Simulation summary

HSE06 run on monoclinic WNiO₄, nickel 2p3/2 core state finished: binding energy from the valence band top = 851.27 eV
r2SCAN run on monoclinic Ho₃NdS₆ [P2₁/m, monoclinic], at T = 300 K finished: lattice thermal conductivity (a) = 2.5 W/(m K), lattice thermal conductivity (b) = 4.4 W/(m K), lattice thermal conductivity (c) = 3.4 W/(m K)
r2SCAN run on monoclinic AlCa₃N₃ [P2₁/c, monoclinic] finished: highest phonon frequency = 742 cm-1, highest longitudinal phonon frequency at gamma = 742 cm-1, mean phonon frequency = 339 cm-1, Debye temperature of the mean phonon frequency = 651 K, widest phonon gap = 22 cm-1, zero point energy = 63.1 meV/atom
r2SCAN run on monoclinic OsNd₂NaO₆ [P2₁/c, monoclinic] finished: mean phonon frequency (Na) = 262 cm-1, mean phonon frequency (Nd) = 131 cm-1, mean phonon frequency (Os) = 192 cm-1, mean phonon frequency (O) = 417 cm-1
r2SCAN+rVV10 run on orthorhombic CrAlS₃ [Cmc2₁, orthorhombic] finished: rms displacement at 298 K (Al, a) = 0.085 Å, rms displacement at 298 K (Al, b) = 0.107 Å, rms displacement at 298 K (Al, c) = 0.082 Å, rms displacement at 298 K (Cr, a) = 0.075 Å, rms displacement at 298 K (Cr, b) = 0.085 Å, rms displacement at 298 K (Cr, c) = 0.077 Å
HSE06+SOC run on rhombohedral ZrS₂ [R3̄m, rhombohedral], free holes finished: Seebeck coefficient at 600 K (doping 1e+18 per cm³) = 656 μV/K, Seebeck coefficient at 600 K (doping 1e+19 per cm³) = 458 μV/K, Seebeck coefficient at 600 K (doping 1e+20 per cm³) = 261 μV/K, Seebeck coefficient at 600 K (doping 1e+21 per cm³) = 97 μV/K
r2SCAN run on monoclinic V₂MnSe₂S₂ [C2/m, monoclinic], at T = 600 K finished: frequency below which heat is carried in 100 nm grains (50%) = 70 cm-1, frequency below which heat is carried in 100 nm grains (90%) = 208 cm-1
HSE06+SOC run on monoclinic In₂GeS₄ [C2/m, monoclinic], n-type conduction finished: highest power factor over relaxation time (300 K) = 10 ×10¹⁰ W/(m K² s), highest power factor over relaxation time (600 K) = 29 ×10¹⁰ W/(m K² s), highest power factor over relaxation time (900 K) = 49 ×10¹⁰ W/(m K² s)
r2SCAN run on β-Ca₂SiO₄, silicon 2p core state, reference: silicon, in space group 227 finished: binding energy from the valence band top = 98.96 eV, binding energy shift = 0.17 eV, initial state part of the shift = -2.00 eV, screening part of the shift = 2.17 eV
r2SCAN+rVV10 run on triclinic AuS₂O₆F₂ [P1̄, triclinic] (remark: has imaginary modes; without LO-TO splitting) finished: top optical phonon = 1320 cm⁻¹
r2SCAN run on Na3PtH4 [Cmcm] finished: vibrational free energy (50 K) = 107 meV/atom, vibrational free energy (100 K) = 104 meV/atom, vibrational free energy (200 K) = 90 meV/atom, vibrational free energy (298 K) = 69 meV/atom, vibrational free energy (600 K) = -26 meV/atom, vibrational free energy (1000 K) = -200 meV/atom
HSE06+SOC run on monoclinic RuBiTe [P2₁/c, monoclinic], n-type conduction finished: highest power factor over relaxation time (300 K) = 18 ×10¹⁰ W/(m K² s), highest power factor over relaxation time (600 K) = 41 ×10¹⁰ W/(m K² s), highest power factor over relaxation time (900 K) = 59 ×10¹⁰ W/(m K² s)